Calculated properties

| Formula | Symmetry | Case | measured | Functional | Remark | Calculated electronic band gap [eV] |
|---|---|---|---|---|---|---|
| monoclinic Zn2In4Se7S | #6 | - | - | r2SCANh | - | 0.56 |
| monoclinic Ga2I3 | #14 | - | - | DFT-HSE06 | - | 2.77 |
| LaCoSb2 | P4/nmm | (100) surface, 10.9 Å film | - | r2SCAN+rVV10 | - | 0.00 |
| tetragonal BaZnSe2 | #84 | - | - | DFT-HSE06 | - | 2.86 |
| monoclinic Bi5SbS3Te6 | #8 | 2D sheet, layer count 1 | - | HSE06+D3(BJ) | - | 1.14 |
| orthorhombic Zn2SnGeN4 | #31 | - | - | PBE0 | - | 2.63 |
| orthorhombic BeSiN2 (010) surface | - | thickness t = 5.7 Å | - | DFT-r2SCAN | - | 4.57 |
| Au3Bi5Sb | P31m | (10-10) surface, 5.9 Å film | - | DFT-HSE06 | - | 0.00 |
| orthorhombic SnGe2 | #63 | - | - | MS-B86bl | - | 0.00 |
| cubic TaCoNiAl | #216 | - | - | DFT-r2SCAN | - | 0.00 |
| cubic Rb2NbCl6 | #225 | - | - | DFT-HSE06 | - | 0.00 |
| K4NaAt5 | R-3m | (11-20) surface, 10.0 Å film | - | r2SCAN+rVV10 | - | 3.34 |
| tetragonal Ta8Co (110) surface | #139 | thickness t = 20.3 Å | - | HISS | - | 0.00 |
| trigonal Pt3Cu2 (10-10) surface | #164 | thickness t = 9.4 Å | - | DFT-HSE06 | - | 0.00 |
| Hf8Si | I4/mmm | - | - | DFT-HSE06 | - | 0.00 |
| orthorhombic MgCdSSe (100) surface | #31 | thickness t = 10.4 Å | - | DFT-HSE06 | - | 3.08 |
| orthorhombic BiNbO4 | #36 | - | BiNbO4 (phase not stated): band gap = 2.6 eV | sX-LDA | - | 3.46 |
| rhombohedral CaTlTeI | #160 | 2D sheet, layer count 1 | - | DFT (LDA) | - | 2.34 |
| tetragonal CaMgLa2 | #123 | - | - | WC | - | 0.00 |
| trigonal KLiPdCl6 (11-20) surface | #149 | thickness t = 9.4 Å | - | DFT-r2SCAN | - | 0.47 |
| triclinic Ag3AuHg4S4 | #2 | - | - | DFT-PBEsol | doubtful: it relaxed to a cell whose proportions differ from the given one's by over 8% | 0.62 |
| hexagonal Zr6GeSb2 (10-10) surface | #189 | thickness t = 6.5 Å | - | DFT-HSE06 | - | 0.00 |
| orthorhombic Ta4TiPt3 | #65 | - | - | DFT-HSE06 | - | 0.00 |
| Rb2AgBiCl6 | I4/m | (100) surface, 3.7 Å film | - | DFT-HSE06 | - | 1.08 |
| MgYAu4Zn2 | R-3m | (11-20) surface, 6.7 Å film | - | DFT-PBEsol | - | 0.00 |
| trigonal H2Cd2O3 | #164 | 2D sheet, layer count 1 | - | evGW0@r2SCAN | - | 3.27 |
| trigonal CoPt2Ni2Si4 | #156 | - | - | DFT-HSE06 | - | 0.00 |
| tetragonal NbW4 | #87 | - | - | DFT-r2SCAN | - | 0.00 |
| PdNiF6 | R-3 | (10-10) surface, 4.3 Å film | - | HSE12 | doubtful: the run may have ended in a false, metastable or unconverged electronic or spin state | 0.00 |
| orthorhombic La3NiSi3 (010) surface | #44 | thickness t = 6.5 Å | - | DFT-HSE06 | - | 0.00 |
| Pd3AuSb8 | R-3 | (0001) surface, 7.5 Å film | - | PBEsol+DMFT | - | 0.00 |
| monoclinic Ag2Al (010) surface | #8 | thickness t = 8.7 Å | - | DFT (LDA) | - | 0.00 |